Computed values

compound & system & functional & remark & result \\
\hline
4H-silicon carbide & $\mathrm{Ta_{i}}$ center, spin-polarized, total moment 1 μB at charge state 0 and 0 μB at charge state -1 & HSE06 & such values missed their lab check & E(q = 0, R$_{eq}$ of q = -1) − E(q = 0, R$_{eq}$ of q = 0) 0.40 eV; Huang–Rhys factor in charge state 0, starting from the geometry of charge state -1 7.3; effective phonon frequency ħΩ for charge state 0 in the 0/-1 configuration coordinate diagram 48 meV; E(q = -1, R$_{eq}$ of q = 0) − E(q = -1, R$_{eq}$ of q = -1) 0.36 eV; Huang–Rhys factor in charge state -1, starting from the geometry of charge state 0 6.2; effective phonon frequency ħΩ for charge state -1 in the 0/-1 configuration coordinate diagram 49 meV \\
β-Si$_3$N$_4$(0001) surface with 6.0 NH$_2$ and 6.0 NH groups per nm² & C atom (in C6O6W; bonded to O and W; one of 5 alike) of reacted W(CO)6 (turned into C6H2NO6W (with NH2 from the slab, on Si)), coverage = 0.67/nm2 & r2SCAN on r2SCAN+rVV10 geometries & other products may be lower & Bader effective charge of carbon in the ground state 0.83 e; final-state partial charge on C from Bader analysis, including the charge of the core hole 0.26 e; Bader electrons gained by the adsorbate upon core-hole creation (overestimates the charge transfer) 0.12; spread of the C 1s initial-state shifts across like atoms (highest minus lowest) 0.47 eV \\
amorphous SiO$_2$ surface bearing 4.1 OH groups per nm² & reaction O-H* + Ru(PhEt)(Et-chd) → O-Ru(PhEt)(Et-chd·H)* (Ru(PhEt)(Et-chd) = (1-ethyl-1,4-cyclohexadiene)(ethylbenzene)ruthenium) at a full inhibitor layer of butylphosphonic acid (bound by BuPO3H2 + OH* → PC4H10O3* + H2O; 3.4 per nm²), less one molecule per cell,, 1.45 nm² surface unit cell & HSE06-D3(BJ)//r2SCAN+rVV10 & not checked against measurements; a spectator ligand has slipped on or left its metal; an unconfirmed saddle; one patch of a glass that a learned potential made; the slab has a lower form & TS energy relative to separated reactants 0.86 eV; activation energy E$_a$ referenced to the adsorbed state 1.93 eV; E$_{TS}$(inhibited) − E$_{TS}$(uninhibited), each at its best site 1.67 eV \\
clean NiAl(110) slab & Mo atom (in Cl3MoO; bonded to O and 3 Cl, and to Ni and Al of the surface) of reacted MoOCl4 (split into Cl3MoO (on Al and Ni) and Cl (on Al and Ni)), coverage = 1.08/nm2 & PBEsol ΔSCF on r2SCAN+rVV10 geometries & not checked against measurements; other products may be lower; less sure for a transition metal in a compound & Mo 3d5/2 core-electron binding energy shift (ΔCEBE) relative to Mo attached to O and 4 Cl in an isolated MoOCl$_4$ molecule, after adding the adsorbate-free slab's work function -5.91 eV \\
L21 Ni$_2$VGa & at the r2SCAN equilibrium geometry & LAK & the lattice has imaginary phonons at 295 K in one or more functionals & average Fermi velocity 3.04 ×10⁵ m/s \\
otherwise clean silicon (001) surface with 2×1 periodicity and a single germanium atom immediately below the reaction site & reaction SiH3* → SiH2* + H* (decomposition of an adsorbed fragment; the group's H moves to a surface Si atom that is three or more bonds from its site, and its Si atom bonds to a surface Si atom that is bonded to its site) at the two atoms of one dimer (Si-SiH3 and Si-H), surface cell area 2.36 nm² & r2SCAN+rVV10 & this method missed its lab check on barriers; a bare dimer is flat rather than buckled in some state; a spin crossing wasn't calculated; a structure isn't fully relaxed; the product isn't quite the equation's & reverse activation energy from an intermediate 0.41 eV \\
free pair of neutral molybdenum and cesium atoms & most stable electronic state found within the spin-unrestricted approach & scalar-relativistic r2SCAN & - & net unpaired electron count at an internuclear distance of 0.8 Å 1; net unpaired electron count at an internuclear distance of 0.9 Å 1; net unpaired electron count at an internuclear distance of 1 Å 1; net unpaired electron count at an internuclear distance of 1.1 Å 1; net unpaired electron count at an internuclear distance of 1.2 Å 3; net unpaired electron count at an internuclear distance of 1.3 Å 3 \\
L10 NiZn & - & optB88-vdW//rev-vdW-DF2 & not checked against measurements & formation enthalpy -0.3 eV/atom \\
(0001) face of bare cobalt & ordered monolayer of the phosphonic acid C12H27O3P (R-PO(OH)2 → RPO3* + H2, R = dodecyl), packing density 3.81 molecules/nm², 1 per supercell & rev-vdW-DF2 & this kind of calculation missed its lab check & adlayer thickness from the outermost atom of the uncoated surface to that of the adsorbates, disregarding hydrogen 13.8 Å \\
tetragonal (P42/nmc) ZrO2 with uncompensated vacancies on 1.56% of the O sites & clamped to the polar phase's (111) plane at 0% biaxial strain, in its own lowest orientation, Zr32O63 cell & HSE06 on r2SCAN+rVV10 geometries & not checked against measurements & theoretical bandgap (counting any defect levels) 2.2 eV \\
adsorbate-free Cu(111) & etch step CH3F(g) → CH3 (on 3 Cu) + F (on 3 Cu) (CH3F breaking its C-F bond), surface unit cell of 0.88 nm² & r2SCAN+rVV10 & - & ZPE(TS) − ZPE(adsorbed state) -0.14 eV; ZPE correction to the transition-state energy (vs. separated reactants) -0.11 eV; ZPE correction to E$_{ads}$ before reaction 0.03 eV; ZPE(product) − ZPE(separated reactants) -0.08 eV \\
amorphous In-Ga-Zn oxide (In:Ga:Zn = 4:2:3) & O atom (bonded to 2 In and 2 Zn at 1.97 to 2.18 Å), defect-free, quenched sample 6 & LAK on r2SCAN geometries & such values missed their lab check; a learned potential made the glass & ¹⁷O quadrupolar coupling constant C_Q 2.13 MHz \\